Simulation summary

r²SCAN+rVV10 run on α-cristobalite SiO2(101) surface with 4.9 single silanol groups per nm², loss peak (mostly the O-H stretch of weakly hydrogen-bonded OH bonded to Si) in the infrared difference spectrum (after less before, reacting groups only, field normal to the surface, 20 cm-1 line width) of the step O-MoCl4* + N2H4 → O-MoCl3(NHNH2)* + HCl (earlier: MoCl5 binds at O-H and loses Cl as HCl), 1.6 nm² cell (remark: not checked against measurements; the product may have lower forms) finished: IR intensity loss per cell (equivalent single line of the same peak height) = 150 km/mol